Q: What does harmonic transition-state theory on r²SCAN+rVV10//rev-vdW-DF2 give for CH3CH2OH* + Cl* → CH3CH2O* + HCl* on Ir(111) (7.8 Cl/nm² precoverage) (surface cell area 1.03 nm²) (remark: the same calculation in rev-vdW-DF2 missed its lab check on clean surfaces' barriers; the layer rearranges into a higher form than its reference, and a lower one may exist; the barrier may be too high, as the path starts above the reactants' lowest state; the search may have missed a lower arrangement of the layer)?
A: The log10 of the forward rate coefficient in s⁻¹ per surface site at 200 °C, for unit coverages of the reactants is -3.0, the log10 of the forward rate coefficient in s⁻¹ per surface site at 300 °C, for unit coverages of the reactants is -0.2, the log10 of the forward rate coefficient in s⁻¹ per surface site at 400 °C, for unit coverages of the reactants is 1.7 and the log10(k_rev/s⁻¹) at 300 °C, per site at unit coverages is 7.7.

Task: estimate the harmonic transition-state theory on RPBE//rev-vdW-DF2 result for the loss of one O atom from adsorbed MoO2I2 to the Mo(321) surface, leaving MoOI2* and O*, at a NH precoverage of 12.6 per nm² (surface cell area 1.11 nm²) (remark: it may split as it lands; the barrier may be too high, as the path starts above the reactants' lowest state; the layer rearranges into a higher form than its reference, and a lower one may exist; may be too fast, as any rise to the separated fragments isn't counted).
Answer: log10 of the forward rate constant in s⁻¹ at 200 °C -1.8, log10 of the forward rate constant in s⁻¹ at 300 °C 0.6 and log10 of the forward rate constant in s⁻¹ at 400 °C 2.3

Q: What does harmonic transition-state theory on r²SCAN+rVV10//rev-vdW-DF2 give for Al(CH3)2Cl* dissociating to Al(CH3)Cl* + CH3* on Al/Cu-terminated η2 CuAl(001) in the b < c < a axis convention (remark: the same calculation in rev-vdW-DF2 missed its lab check on barriers)?
A: The log10 of the forward rate constant in s⁻¹ at 200 °C is 6.0, the log10 of the forward rate constant in s⁻¹ at 300 °C is 7.2, the log10 of the forward rate constant in s⁻¹ at 400 °C is 8.0, the log10(k_rev/s⁻¹) at 300 °C, per site at unit coverages is 7.1 and the log10 of the reactive uptake coefficient per gas-surface collision at T = 300 °C is 0.0.

Task: estimate the harmonic transition-state theory on rev-vdW-DF2 result for the reaction HCOOH* → HCOO* + H* on Rh(211) precovered with 1.7 (EtCp) per nm² (1.78 nm² cell) (remark: this method missed its lab check on clean surfaces' barriers).
Answer: log10 of the forward rate constant in s⁻¹ at 200 °C 12.0, log10 of the forward rate constant in s⁻¹ at 300 °C 12.2, log10 of the forward rate constant in s⁻¹ at 400 °C 12.3 and log10(k_rev/s⁻¹) at 300 °C, per site at unit coverages 3.9

Q: What does harmonic transition-state theory on RPBE//rev-vdW-DF2 give for the reaction MoP* → Mo* + P* on Mo/N-terminated β-Mo2N(001)?
A: The log10 of the forward rate constant in s⁻¹ at 200 °C is 7.0, the log10 of the forward rate constant in s⁻¹ at 300 °C is 8.0, the log10 of the forward rate constant in s⁻¹ at 400 °C is 8.7 and the log10(k_rev/s⁻¹) at 300 °C, per site at unit coverages is 8.4.

Q: What does harmonic transition-state theory on r²SCAN+rVV10//rev-vdW-DF2 give for the reaction Ru(CH2CHCHCH2)(CO)3* → Ru(CH2CHCHCH2)(CO)2* + CO* on Ru(0001) precovered with 10.1 H per nm² (1.59 nm² cell) (remark: the same calculation in rev-vdW-DF2 missed its lab check on clean surfaces' barriers; a ligand is bound by another atom than usual; the search may have missed a lower arrangement of the layer; may be too fast, as any rise to the separated fragments isn't counted)?
A: The log10 of the forward rate constant in s⁻¹ at 200 °C is 8.4, the log10 of the forward rate constant in s⁻¹ at 300 °C is 9.2 and the log10 of the forward rate constant in s⁻¹ at 400 °C is 9.8.

Task: estimate the harmonic transition-state theory on r²SCAN+rVV10//rev-vdW-DF2 result for the reaction Co(Me-amd)2* → Co(CH3NC(CH2)NCH3)(Me-amd)* + H* on Si-terminated CoSi2(111) precovered with 2.0 Me-amd per nm² (1.49 nm² cell, Me-amd: N,N'-dimethylacetamidinate) (remark: the same calculation in rev-vdW-DF2 missed its lab check on clean surfaces' barriers; the layer rearranges into a higher form than its reference, and a lower one may exist; may be too fast, as any rise to the separated fragments isn't counted; may be bound too weakly, as this method favours another spin).
Answer: log10 of the forward rate constant in s⁻¹ at 200 °C 9.5, log10 of the forward rate constant in s⁻¹ at 300 °C 10.1, log10 of the forward rate constant in s⁻¹ at 400 °C 10.6 and log10 of the reactive sticking coefficient at 300 °C, neglecting site blocking by the layer 0.0

Task: estimate the harmonic transition-state theory on r²SCAN+rVV10//rev-vdW-DF2 result for AlCl3(ads) → AlCl2(ads) + Cl(ads) on Al-terminated RuAl(100), acac-precovered at 2.5 nm⁻² (1.61 nm² cell, acac: acetylacetonate) (remark: the same calculation in rev-vdW-DF2 missed its lab check on clean surfaces' barriers; the saddle has no imaginary mode on a rigid slab; may be too fast, as any rise to the separated fragments isn't counted).
Answer: log10 of the forward rate constant in s⁻¹ at 200 °C 2.7, log10 of the forward rate constant in s⁻¹ at 300 °C 4.4 and log10 of the forward rate constant in s⁻¹ at 400 °C 5.7